aqueous oxidation of the Si-B bond of SiH2(OH)-BH3⁻ (a cluster model of boron-doped silicon) by H2O2 with HF, 1 mol dm⁻³ preassociated etchant, 3 further water molecules treated explicitly, oxidation in one elementary step; ωB97M-V/SMD//B3LYP-D4 (remark: this method missed its lab check; the change with temperature is unreliable; another of the molecules may react from a side branch more easily; B3LYP-D4 and ωB97M-V disagree, so the saddle may be misplaced; probably too high, as this functional overestimates saddles with a long O-O bond); ΔG‡ at 80 °C (maximum rise in G from the reactants or any prior minimum) 143.2 kJ mol⁻¹; log10 of the per-bond transition state theory rate in s⁻¹ at 80 °C with 1 M preformed etchant complex -8.3
chromium at the coincidence-lattice interface of copper (111) with the titanium-terminated (111) face of TiN, one solute per 0.66 nm² of interface, lattice-matched at 4:3 surface cells with a 30° twist, mismatch strain of -2.4% and -2.4% taken up by TiN; RPBE (remark: the same calculation in r2SCAN missed its lab check; an idealized interface, with no sites tried inside the TiN; the conductor would break within itself first); Rice-Wang change in cleavage work per impurity atom (negative when embrittling), impurity left on the Cu side of the cleaved interface 0.19 eV
pseudomorphic Si$_{0.5}$Ge$_{0.5}$/Si(001), Si atom (bonded to 2 Si at 2.37 to 2.50 Å and 1 Ge at 2.41 Å; 1.9 Å from the defect's centre; 3.5 Å into the Si0.5Ge0.5 from the interface) at a Si vacancy (charge -1; spin moment 1 μB; 4.9 Å into the Si0.5Ge0.5 from the interface) in a stack; PBEsol ΔSCF on HSE06 geometries (remark: atoms' shifts narrowly missed their lab check; one small model of the interface; the frozen core made Si's shifts 12% too large in test molecules); Si 2p core-level shift in the initial-state approximation, with respect to the same atom in the absence of the defect 0.31 eV
the reaction CH3CH2I* → C2H5* + I* on Mo(110) precovered with 3.6 PF3 per nm², 1.12 nm² cell; r2SCAN+rVV10//rev-vdW-DF2 (remark: not checked against measurements); reaction energy for separately adsorbed reactants and products -2.19 eV
free-standing θ-Al$_2$O$_3$(001) slab (C2/m) with 6 cation layers, orientation referred to a 11.8 Å × 2.9 Å × 5.6 Å cell, 2×1 periodic cell, after adsorption of 1 H$_2$O per 34 Å² on each face; r2SCAN+rVV10 (remark: not checked against measurements; sensitive to the arrangement of H); change in ionization potential relative to the bare film (from the bulk VBM, averaged over both surfaces) -3.13 eV
ferroelectric orthorhombic hafnia, ($\mathrm{O_{i}}$–$\mathrm{O_{i}}$) defect complex, charge +1, spin 1/2, about C1 symmetry, nucleus: O with 3 Hf at 2.07 to 2.16 Å, 2.63 Å from the atom with the most spin; HSE06 (remark: this charge is never the stable one; the electron may be partly the host's own); smallest-magnitude principal value of the ¹⁷O hyperfine tensor -1.75 MHz; ¹⁷O A-tensor eigenvalue of intermediate magnitude -1.83 MHz; ¹⁷O principal hyperfine coupling constant (largest in magnitude) -12.1 MHz; A$_{iso}$^core(¹⁷O) 2.62 MHz
amorphous In-Ga-O with In:Ga = 1:2, Ga atom (bonded to 4 O; 3.88 Å from the defect) (the lower in shift of 2 such) at an O vacancy holding two H (charge +2; as one H on metal and a hydroxyl; the missing O was bonded to 3 Ga; nearest metals Ga at 2.0 Å, Ga at 2.1 Å, Ga at 2.3 Å, Ga at 2.8 Å and Ga at 3.1 Å); r2SCAN (remark: not checked against measurements; a learned potential made the glass; without the cell's charged background, about 0.2 eV higher per unit of positive charge; with the core hole its sign may differ); Ga 1s BE shift (initial state only) vs. mean Ga BE of the defect-free film -0.26 eV; initial-state Ga 1s core-level binding energy shift relative to the same atom in the defect-free structure 0.00 eV
Mg_1 on Cu(111); transition-state theory on PBEsol with r2SCAN+rVV10's prefactor (remark: the same calculation in r2SCAN+rVV10 missed its lab check on barriers; only a scale, as the barrier is under 3 kT); jump rate per path along the easiest diffusion direction at 25 °C 8e+11 s⁻¹; jump rate per path along the easiest diffusion direction at 100 °C 9.6e+11 s⁻¹; jump rate per path along the easiest diffusion direction at 250 °C 1.2e+12 s⁻¹; jump rate per path along the easiest diffusion direction at 400 °C 1.3e+12 s⁻¹
Co(PF$_3$)$_4$–H bond-breaking step CoH(PF$_3$)$_4$* → Co(PF$_3$)$_4$* + H* on Si-terminated CoSi$_2$(111) with 2.7 N(CH$_3$)$_2$ nm⁻² preadsorbed, surface cell area 1.49 nm²; RPBE//rev-vdW-DF2; transition-state energy relative to the gas-phase reactant 1.09 eV; transition-state energy relative to that on the clean surface, both referenced to the gas phase -0.50 eV
boron replacing a dangling-bond germanium atom back-bonded to three germanium atoms close to the Ge(001)–HfO$_2$ interface, 0.6 Å into the germanium from its lower (001) interface with HfO$_2$ (interface 2); HSE06 (remark: one site in one model); integrated spin density in charge state -1 1 μB; length of the shortest bond formed by the B atom, with Ge, charge state -1 2.061 Å; intrinsic atomic orbital (IAO) partial charge of B in charge state -1 -0.61 e; Hirshfeld spin moment of the B atom carrying the most spin, charge state -1 0.50 μB
anatase titanium dioxide (I4$_1$/amd), point defect $\mathrm{Fe_{Ti}}$, net magnetization 4 μB (q = +2), 3 μB (q = +1); HISS (remark: the same atoms are lower as another defect; the spin is unsure; the host itself traps this carrier about as well; this method missed its lab check); (2+/1+) defect level above the top of the valence band 1.26 eV; (2+/1+) defect level below the bottom of the conduction band 3.21 eV
Mn replacing Ti at the (131) twin boundary of C54-type TiSi$_2$, 1.37 solute atoms per nm², axes named a < b < c; PBEsol (remark: the functionals differ on the solute's moment); manganese solute magnetic moment 0.00 μB
Zn/Sn co-substituted wurtzite AlN with cation-site fractions of 12.5% Zn and 12.5% Sn, zero stress, one Al$_{36}$Zn$_6$Sn$_6$N$_{48}$ SQS supercell, coherent switching path through the planar layered-hexagonal structure; PBEsol (remark: the same calculation in r2SCAN+rVV10 missed its lab check; real films switch at far lower fields); intrinsic coercive field from the maximum slope of the switching path, forward 27.3 MV/cm; backward-switching intrinsic E$_c$, from the steepest gradient of the energy–polarization path 26.4 MV/cm
Y,H-codoped polar orthorhombic ZrO$_2$ (Pca2₁) with Y on 3.12% of cation sites and H on 1.56% of anion sites, stress-free, one Zr$_{31}$YO$_{63}$H SQS, monodomain, 1 = long axis, 3 = polarization direction with fluorite as the nonpolar reference; r2SCAN+rVV10; clamped-ion contribution to the piezoelectric constant e33 0.64 C/m²; ionic contribution to the piezoelectric coefficient e33 -2.25 C/m²; clamped-ion elastic stiffness C33 417 GPa
amorphous In-Ga-Zn oxide (In:Ga:Zn = 2:1:3), O atom (bonded to 1 Ga and 2 Zn; 2.60 Å from the defect) at interstitial H (charge +1; as a hydroxyl; nearest metals In at 2.5 Å, In at 2.7 Å, In at 2.8 Å, Zn at 2.9 Å and Zn at 3.1 Å); r2SCAN (remark: not checked against measurements; a learned potential made the glass; without the cell's charged background, about 0.2 eV higher per unit of positive charge; with the core hole its sign may differ); O 1s BE shift (initial state only) vs. mean O BE of the defect-free film 0.46 eV; initial-state O 1s core-level binding energy shift relative to the same atom in the defect-free structure 0.08 eV
N(ads) on Ru(0001) with an existing CH$_2$CHCH$_2$ coverage of 2.9 nm⁻², surface cell area 1.02 nm²; rev-vdW-DF2; shortest adsorbate-to-substrate N–Ru bond distance 1.92 Å
rutile germania (P4$_2$/mnm), ($\mathrm{Ga_{Ge}}$–$\mathrm{Si_{Ge}}$) defect complex, charge 0, spin 1/2, about Cs symmetry, nucleus: Ge with 6 O at 1.83 to 2.05 Å, 2.05 Å from the atom with the most spin; r2SCAN on HSE06 geometries; ⁷³Ge NQCC (eQV_zz/h) -19.1 MHz; Voronoi atomic spin population ρ -0.007 electrons
hydroxylated hexagonal La2O3(0001), with 10.0 OH per nm², reaction O-H* + TiCl4 → O-TiCl3* + HCl (first ligand exchange), 1.20 nm² cell; HSE06-D3(BJ)//r2SCAN+rVV10 (remark: r2SCAN+rVV10 missed its lab check on barriers; other bonds change too; the path ends above the lowest product, and the step's own rise may be far lower; the products lie above the transition state; the saddle covers only part of the step); maximum uphill energy along the full pathway through desorption, from any state to any later one 2.11 eV
thermal ALD of CuAl2 on Al/Cu-terminated θ-CuAl2(101) from Cu(hfac)2, then AlH(CH3)2, doses: 10 Pa for 2 s then 100 Pa for 10 s, with 5 s purges, hfac: hexafluoroacetylacetonate; a mean-field microkinetic model on rev-vdW-DF2 (worse than guessing on published processes) (remark: this model missed its lab check; the precursor already loosens a ligand as it lands; the model has no sink for the precursor's carbon, so any that stays limits growth; saturation is unsure, as dense layers rebuild the surface; the cycles deposit an excess of the co-reactant's metal, with solid Al2O3 favoured; the co-reactant alone keeps depositing its own metal); net Al loading per cycle at T = 300 °C 100000 atoms/nm²; net Cu loading per cycle at T = 300 °C 0.013 atoms/nm²
silicon-rich hydrogenated amorphous silicon nitride (SiN:H) with 13% H (modelled as Si52N56H16), reaction Si-N + HCl → Si-Cl + H-N of one molecule with one Si-N bond, at one 1.78 Å bond picked for a low transition state, with the attacked Si bonded to 3 N and 1 Si, and the leaving N to 3 Si at angles of 103° and 113° to the bond; rev-vdW-DF2 on r2SCAN+rVV10 geometries (remark: the same calculation in r2SCAN+rVV10 missed its lab check on reaction energies; the glass is a bond-switching model; the attacked bond doesn't fully break); reaction energy relative to the gas-phase molecule and the pristine glass (negative = exothermic) -0.72 eV
oxidation of the Si-Ge bond in the SiGe cluster model SiF$_3$-Ge(SiH$_3$)$_3$ by aqueous peracetic acid, reactants plus 3 explicit H2O, etchant conc. 1 M, multistep oxidative route; ωB97M-V/SMD//B3LYP-D4 (remark: this method missed its lab check); electronic complexation energy (reactant complex minus separated reactants) -33.5 kJ mol⁻¹; E$_{elec}$ rel. to isolated reactants (TS1, Si-O formation/H transfer) -25.3 kJ mol⁻¹; E$_{el}$(INT1, adduct) − E$_{el}$(separated reactants) -43.7 kJ mol⁻¹; relative electronic energy of TS2 (Si–O bond forming, separated reactants = 0) -33.4 kJ mol⁻¹; electronic energy of the second intermediate (adduct) relative to the isolated reactants -49.0 kJ mol⁻¹; electronic energy of the third transition state relative to the separated reactants (Ge-O forms, Si-Ge breaks and O-O breaks) -30.2 kJ/mol
La-substituted polar orthorhombic ZrO$_2$ with La on 12.5% of cation sites and 3.12% of the O sites vacant to compensate it, epitaxial constraint: polar phase (001), biaxial strain +2%, orientation of lowest energy for this phase, 1 SQS, Zr$_{28}$La$_4$O$_{62}$; PBEsol (remark: not checked against measurements; the best-oriented polar phase is strongly distorted); calculated band gap (counting any defect levels) 3.67 eV
Si(100)-2×1 saturated with one NH$_2$ and one H per dimer (NH$_2$ groups aligned on one side of the row), band of the antisymmetric C-H stretch of CH3 bonded to N (the lower in wavenumber of 2 such; 3 modes per cell) at the reacting site after the step N-H* + Hf(NEtMe)4 → N-Hf(NEtMe)3* + HNEtMe, cell area 1.2 nm²; PBEsol (remark: not checked against measurements; the product may have lower forms); IR intensity per cell with the field normal to the surface 33 km/mol
amorphous phase of In-Ga-Zn-O with 2:3:1 cation stoichiometry, O atom (bonded to 1 In and 2 Ga; 2.69 Å from the defect) at an O vacancy holding one H (charge +1; as H on metal; the missing O was bonded to 2 Ga and 1 Zn; nearest metals Ga at 1.7 Å, Zn at 2.2 Å, Ga at 2.2 Å, Zn at 2.8 Å and Ga at 3.2 Å); LAK on r2SCAN geometries (remark: such values missed their lab check; a learned potential made the glass; includes a lasting rearrangement of the glass); C_Q(¹⁷O) 4.96 MHz